First-principles data

beta-tungsten monoboride (space group Cmcm, no. 63) by HSE (remark: doubtful: it includes the strain energy of another functional's geometry) => formation enthalpy -0.37 eV/atom; vs measured: WB (tetragonal, I41/amd): formation enthalpy = -71.1 kJ/mol (298 K)
Ti4Ru5Al (space group P4/mmm, no. 123) by GGA-PBEsol => K_0 230 GPa
In3Te (space group P4/mmm, no. 123) by HSE (remark: doubtful: it includes the strain energy of another functional's geometry) => formation enthalpy -0.10 eV/atom
AuAlS2 (space group P42/m, no. 84), (1 0 1) facet, slab thickness = 12.5 Å by HSE => ionization potential 6.97 eV
BaMgPdZn (space group R3m, no. 160), neutral Pd interstitial, 32-atom cell, μ_i = μ_i(pure element) by vdW-DF3-opt2 (remark: doubtful: it includes the strain energy of another functional's geometry) => defect formation energy -0.24 eV
IrCoAl2 (space group P4/mmm, no. 123) by HSE (remark: doubtful: it includes the strain energy of another functional's geometry) => formation enthalpy -0.85 eV/atom
InAgGa2S4 (space group I4/m, no. 87) by SCAN (remark: doubtful) => refractive index at 589 nm 2.885, k (589 nm) 0.413, k (193 nm) 1.961
ZnVO3 (space group Cmcm, no. 63) by LDA (remark: doubtful) => directional harmonic mean hole mass ⟨1/m_h*⟩⁻¹ 7.595 m₀
lithium hexafluorotantalate (LiTaF6) (space group R-3, no. 148), Zn-for-Li substitution, 1/4 substitution by SOGGA => net μ_spin per cell 1 Bohr magnetons, largest local spin magnetic moment μ_spin 0.247 Bohr magnetons
Sn3S2Se4, freestanding sheet by r²SCAN+D3(BJ) => m_e* 0.34 m₀
YTlSSe (space group P63mc, no. 186), (11-20) facet, slab thickness = 4.0 Å by r²SCAN+SOC (remark: doubtful: it includes the strain energy of another functional's geometry) => surface energy 0.50 J m⁻²
WMo2Se2Te4 (space group P-6m2, no. 187), neutral H interstitial, supercell size: 36 atoms by r²SCAN+rVV10 (remark: doubtful) => net μ_spin per cell 0.252 Bohr magnetons, largest local spin magnetic moment μ_spin 0.130 Bohr magnetons
TiAl3-type VPd3, (1 0 0) facet, slab thickness = 3.8 Å by GGA-PBEsol (remark: not the ground state) => ⟨d_NN⟩ 2.510 angstrom, distance between the top and bottom atomic planes of the slab 2.462 angstrom, shortest interatomic distance 2.477 angstrom
NbW3Mo2 (space group P4/mmm, no. 123) by HSE => average DOS within approximately ±0.2 eV of the Fermi level 0.379 states/eV per atom
Co3AgCu2 (space group Pm, no. 6) by r²SCAN => mean atomic volume 12.2 A^3/atom
NbRhNi2 (space group Pmmn, no. 59) by SevenNet-l3i5 (machine-learned potential) => mean atomic volume 13.5 A^3/atom
Sr3Cu3Zn8 (space group Immm) by r²SCAN => formation enthalpy -0.17 eV/atom
HgZnSTe (space group P63mc, no. 186) by AM05 => theoretical HOMO-LUMO energy gap ΔE_HL 0.000 eV
NiAs-type SnCu, Sc-for-Sn substitution, 1/16 substitution by mBEEF => average DOS within approximately ±0.4 eV of the Fermi level 0.343 states/eV per atom
tilasite (CaMgAsO4F), Ge-for-As substitution, 1/4 substitution by PET-OMat-S (machine-learned potential) => substitutional energy 0.99 eV
Mg6Pt5Ag, thin (001)-oriented layer, thickness ≈ 14 Å, indexed as {101} in the underlying tetragonal cell, In substituted for the outermost Mg by HISS => work function φ 4.56 eV
Sc4TiSb5, thin (001)-oriented layer, ~14 Å thick ({100} of the parent cubic lattice), outermost Sc replaced by Y by v2-sregTM => average DOS within approximately ±0.2 eV of the Fermi level 0.368 states/eV per atom
PdNi3 (space group C2/m, no. 12), (0 1 0) facet, slab thickness = 6.4 Å by GGA-PBEsol => theoretical E_gap 0.00 eV
LaVN2 (space group P31, no. 144), P-for-N substitution, 1/18 substitution by GGA-PBEsol => substitutional energy 1.88 eV